First-principles data

HfZr in P-6m2
functional: DFT (PBEsol)
room-temperature resistivity: 45.3 uOhm cm

SbOBr in P4/nmm
functional: DFT (r2SCAN)
effective hole mass mh* along the direction of largest mass: 3.03 m0
energy separation to the next band at the valence band maximum: 0.69 eV
smallest vertical gap to the next band up among states near the conduction band edge: 0.39 eV
smallest energy separation to the next band among states near the valence band maximum: 0.25 eV
magnitude of the exchange splitting of the conduction band edge: 0.00 eV
depth of the highest opposite-spin valence state below the valence band maximum: 0.00 eV

BaCuTe2 (barium copper telluride) in P4/nmm
functional: DFT (LDA)
crystallographic density Dx: 6.99 g/cc
DOS(EF): 0.12 per eV per atom

cesium disulfate (Cs2S2O7) in P1, gap: HSE06, wavelength: 589, thickness: 500
functional: DFT (PBEsol)
theoretical EP at the smallest direct gap: 0.00 eV

K2Na3Au5H15 (potassium sodium gold hydride) in I4/mmm
functional: r2SCAN with independent particles and HSE06's gap
theoretical maximum solar cell efficiency for a film 50 nm thick: 24.8 %

Sc2TiPt3 in P-3m1
functional: DFT (PBEsol)
heat of formation: -1.05 eV atom⁻¹

B19 MoIr
functional: linear response in PBEsol
electron-phonon mass enhancement parameter λ: 0.46

SrAs (strontium arsenide) in P63/mmc
functional: r2SCAN+rVV10, for the best-conducting or the mean polarisation
threshold energy for interband transitions to give ε″ = 1 (most conductive or averaged polarisation): 1.69 eV